Calculated properties

With PBEsol, we obtain for RuNiGe$_2$ (space group #123) (constrained to the RuNiSi$_2$ lattice) a resistivity times mean free path, ρλ (in the basal plane) of 9.518 10⁻¹⁶ Ω m² and a resistivity times mean free path, ρλ (along c) of 14.27 10⁻¹⁶ Ω m². Calculations on AgAuS (space group #63) with PBEsol yield a formation energy of 0.06 eV/atom. With rev-vdW-DF2, we obtain for Mo2SeTe3 (space group P21/m) a volume of 24.6 Å³/atom. Calculations on ordered Sc$_{0.5}$Ga$_{0.5}$N (space group #156) with LDA yield a calculated smallest direct gap of 2.373 eV.